Calculated properties

## Ga3AlP2Sb2 (space group Amm2), neutral Al vacancy, 32-atom cell
r2SCAN results
average nearest-neighbor outward relaxation at the defect site: -0.243 Å
maximum atomic displacement in the host lattice: 0.481 Å

## BaCaCu2Si2 (space group P-3m1)
PBEsol results
minimum optical phonon frequency ω_min at the Γ point (imaginary modes negative): 79.26 1/cm